Relaxed structures from a DFT study of Zr(NMe2)4 adsorbed on bare Ti(0001)

They can include metastable forms and reference structures, such as a clean host or a free molecule. Learned potentials proposed many of the starting structures, and made any amorphous part.

A slab (C8H24N4Ti64Zr, net moment 2.8 μB), relaxed in vdW-DF2 with the first 32 atoms held:
101
Lattice="11.8977 0 0 -5.9488 10.3037 0 0 0 31.496" pbc="T T F"
Ti 0 1.717 5.08
Ti 2.975 1.717 5.08
Ti 5.949 1.717 5.08
Ti 8.924 1.717 5.08
Ti -1.487 4.294 5.08
Ti 1.487 4.294 5.08
Ti 4.461 4.294 5.08
Ti 7.436 4.294 5.08
Ti -2.975 6.869 5.08
Ti 0 6.869 5.08
Ti 2.975 6.869 5.08
Ti 5.949 6.869 5.08
Ti -4.461 9.445 5.08
Ti -1.487 9.445 5.08
Ti 1.487 9.445 5.08
Ti 4.461 9.445 5.08
Ti 1.487 0.859 7.43
Ti 4.461 0.859 7.43
Ti 7.436 0.859 7.43
Ti 10.41 0.859 7.43
Ti 0 3.435 7.43
Ti 2.975 3.435 7.43
Ti 5.949 3.435 7.43
Ti 8.924 3.435 7.43
Ti -1.487 6.011 7.43
Ti 1.487 6.011 7.43
Ti 4.461 6.011 7.43
Ti 7.436 6.011 7.43
Ti -2.975 8.586 7.43
Ti 0 8.586 7.43
Ti 2.975 8.586 7.43
Ti 5.949 8.586 7.43
Ti 5.956 1.785 9.796
Ti 7.423 4.26 9.827
Ti -1.539 4.358 9.809
Ti 5.952 6.845 9.848
Ti 1.433 9.391 9.817
Ti -4.383 9.474 9.832
Ti -0.011 1.601 9.913
Ti 9.045 1.747 9.908
Ti 1.536 4.291 9.87
Ti 4.471 4.269 9.861
Ti 0.012 6.839 9.869
Ti -2.98 6.924 9.88
Ti 3.028 6.88 9.859
Ti -1.482 9.39 9.856
Ti 4.368 9.534 9.857
Ti 2.894 1.726 9.959
Ti 7.431 0.821 11.948
Ti 4.533 0.829 12.01
Ti -0.078 3.389 11.985
Ti 8.956 3.465 12.043
Ti 7.465 5.967 12.041
Ti 2.948 8.6 12.041
Ti 5.904 8.675 11.972
Ti 5.958 3.424 12.07
Ti -1.493 6.023 12.086
Ti 1.514 6.012 12.059
Ti 4.474 5.993 12.079
Ti -0.003 8.547 12.079
Ti 3.01 3.46 12.171
Ti -3.027 8.654 12.152
Ti 1.412 0.857 12.489
Ti 10.312 0.766 12.622
H -0.096 1.817 13.212
H -4.659 9.269 13.173
C 3.24 0.219 13.943
C 2.191 2.395 14.113
H 4.189 0.749 14.199
H 3.215 2.791 14.32
H -2.653 9.542 14.432
N 2.09 0.983 14.469
H 1.474 3 14.664
N 10.06 0.691 14.859
H 3.272 9.033 15.027
H 8.751 2.374 15.12
H -1.428 2.783 15.115
H 8.054 0.035 15.242
Zr -5.679 10.278 15.339
C 9.745 2.038 15.444
H 5.817 6.341 15.353
C 3.137 10.028 15.454
H -3.689 7.179 15.67
H 4.482 7.441 15.719
N 6.406 8.303 15.937
C 5.491 7.158 16.017
C -4.126 7.925 16.35
H -3.464 8.799 16.362
H 9.755 1.995 16.54
H 0.577 2.881 16.511
H 3.253 9.967 16.549
H 5.452 6.76 17.042
N 0.392 0.888 17.236
C 0.625 2.325 17.45
H -4.125 7.507 17.366
H 1.614 2.51 17.894
H -0.13 2.756 18.126
H 6.157 9.419 18.38
C 0.38 0.181 18.529
H 1.332 0.309 19.066
H 11.482 0.569 19.182
